Within MACE-MPA-0 (machine-learned potential), monoclinic ordered Ga0.5Al0.5Sb in Cm, No. 8 (+3.38% shear strain between [100] and [010]) is found to have an energy difference ΔE with respect to the unstrained lattice of 2.059 meV atom⁻¹ and a σ_shear of 0.806 GPa.
W4SSe7 in Pm (+3.6% shear strain between [010] and [001]) was studied in MACE-MPA-0+D3(BJ) (machine-learned potential), where its energy difference ΔE with respect to the unstrained lattice equals 1.459 meV atom⁻¹ and its σ_shear equals 0.592 GPa.
Within WC, tetragonal ordered Zn0.5Hg0.5Te in P-4m2, No. 115 (+0.5% biaxial strain in the (001) plane) is found to have an energy difference ΔE with respect to the unstrained lattice of 0.159 meV atom⁻¹ and an average in-plane stress (tensile positive) of 0.250 GPa.
Cu2ZnHfS4 in I-4 (+1% uniaxial strain along [110]) was studied in PET-OMAD-S (machine-learned potential), where its energy difference ΔE with respect to the unstrained lattice equals 0.296 meV atom⁻¹ and its uniaxial stress (tension positive) equals 0.549 GPa.
Within CHGNet 0.3.0 (machine-learned potential), an isolated sheet of tungsten telluride (WTe2) (+1.6% uniaxial strain in its plane, at right angles to a shortest lattice vector, other dimensions held) is found to have an energy difference ΔE with respect to the unstrained lattice of 1.092 meV atom⁻¹ and a 2D uniaxial stress σ (positive in tension) of 0.549 N/m.
cubic Y4MgZnS8 in F-43m, No. 216 (-0.75% uniaxial strain along [111]) was studied in r2SCAN, where its energy difference ΔE with respect to the unstrained lattice equals 0.401 meV atom⁻¹ and its uniaxial stress (tension positive) equals -0.662 GPa.
Within PET-OMat-S (machine-learned potential), Pu2C3-type yttrium sesquicarbide (-1.5% uniaxial strain along [111], other dimensions held) is found to have an energy difference ΔE with respect to the unstrained lattice of 1.157 meV atom⁻¹ and a uniaxial stress (tension positive) of -2.887 GPa.
Within LDA, PbSeO3 in P21/m (+1.6% biaxial strain in the (001) plane) is found to have an energy difference ΔE with respect to the unstrained lattice of 2.757 meV atom⁻¹ and an average in-plane stress (tensile positive) of 1.712 GPa.
tetragonal InSnTe2 in P4/mmm, No. 123 (+1% biaxial strain in the (001) plane, other dimensions held) was studied in MACE-MPA-0 (machine-learned potential), where its energy difference ΔE with respect to the unstrained lattice equals 1.786 meV atom⁻¹ and its average in-plane stress (tensile positive) equals 0.871 GPa.
trigonal Hf2ZrSe6 in P-3m1, No. 164 (+1.2% biaxial strain in the (0001) plane) was studied in PBE+D3(BJ), where its energy difference ΔE with respect to the unstrained lattice equals 2.756 meV atom⁻¹ and its average in-plane stress (tensile positive) equals 1.563 GPa.
α-silicon nitride (-0.8% biaxial strain in the (10-10) plane) was studied in PBE, where its energy difference ΔE with respect to the unstrained lattice equals 2.054 meV atom⁻¹ and its average in-plane stress (tensile positive) equals -3.723 GPa.
monoclinic Ta2Nb4AsP5 in Cm, No. 8 (+1% uniaxial strain along [010]) was studied in PET-MAD-S 1.6 (machine-learned potential), where its energy difference ΔE with respect to the unstrained lattice equals 1.074 meV atom⁻¹ and its uniaxial stress (tension positive) equals 2.147 GPa.
Within SevenNet-0 (machine-learned potential), tetragonal Ba2TiTaO6 in P4/mmm, No. 123 (+2.25% shear strain between [100] and [001]) is found to have an energy difference ΔE with respect to the unstrained lattice of 1.852 meV atom⁻¹ and a σ_shear of 1.918 GPa.
Within PET-OMAD-S (machine-learned potential), L12 PdCu3 in Pm-3m (-1% biaxial strain in the (111) plane) is found to have an energy difference ΔE with respect to the unstrained lattice of 2.396 meV atom⁻¹ and an average in-plane stress (tensile positive) of -3.198 GPa.
monoclinic CdMnSSe in Cm, No. 8 (-0.5% biaxial strain in the (001) plane) was studied in SevenNet-0 (machine-learned potential), where its energy difference ΔE with respect to the unstrained lattice equals 0.213 meV atom⁻¹ and its average in-plane stress (tensile positive) equals -0.266 GPa.
Within PBEsol, tetragonal strontium metaniobate (SrNb2O6) in P4/mmm, No. 123 (+1.5% biaxial strain in the (001) plane) is found to have an energy difference ΔE with respect to the unstrained lattice of 7.239 meV atom⁻¹ and an average in-plane stress (tensile positive) of 5.878 GPa.